Calculated properties

Q: What does HSEsol give for löllingite-type ruthenium diarsenide (under 16 GPa)?
A: The calculated smallest direct gap is 1.496 eV.

Task: estimate the RPBE result for GaAl$_2$NAs$_2$ (P3m1).
Answer: volume 19.8 Å³ per atom

Q: What does DFT-PBE give for wurtzite ZnO (P63mc)?
A: The lowest optical phonon at the zone centre (negative if imaginary) is 110.1 cm⁻¹.

Q: What does PET-OMat-S (machine-learned potential) give for Co$_3$NiGeSi$_3$ (R3)?
A: The lowest optical phonon at the zone centre (negative if imaginary) is 156.3 cm⁻¹.

Task: estimate the PET-OMat-S (machine-learned potential) result for Mg$_7$V (I4/mmm) ((110) in-plane biaxial strain of -1.2%) (remark: doubtful).
Answer: volume 21.4 Å³ per atom

Q: What does DFT-PBE give for NbMn$_2$Al (Fm$\bar{3}$m) (AFM stacking of FM (110) layers)?
A: The density of states within about 0.4 eV of the Fermi level is 0.929 states/eV per atom, the largest spin moment on one atom is 1.191 μB and the energy relative to the ferromagnetic start is 60.52 meV per Mn atom.

Task: estimate the DFT (LDA) result for ordered Si$_{0.5}$Ge$_{2.5}$C (P3m1).
Answer: density of states within about 0.2 eV of the Fermi level 0.285 states/eV per atom

Q: What does DFT (r2SCAN) give for WC-type molybdenum monocarbide (under uniaxial strain of -1% in the [0001] direction)?
A: The volume is 10.3 Å³ per atom.

Q: What does SevenNet-0 (machine-learned potential) give for Rb3AgO2 (R-3c) (remark: without LO-TO splitting)?
A: The highest zone-center phonon is 490 cm⁻¹.

Task: estimate the DFT-PBEsol result for Pb$_2$ZrHfO$_6$ (Pmm2).
Answer: density 9.114 g/cm³, mean distance to the nearest neighbour 2.131 Å, lattice constant a 4.107 Å, lattice constant b 8.219 Å, lattice constant c 4.210 Å and mean distance from the Hf site to its 5 nearest neighbours 2.049 Å

Q: What does DFT-PBEsol give for Hf$_2$N (dihafnium nitride) (P4$_2$/mnm) ((001) in-plane biaxial strain of +1%)?
A: The strain normal to the (001) plane is -0.510 %.

Q: What does SevenNet-l3i5 (machine-learned potential) give for Mo$_2$NiAl (Fm$\bar{3}$m) (under 6 GPa)?
A: The volume is 14.1 Å³ per atom.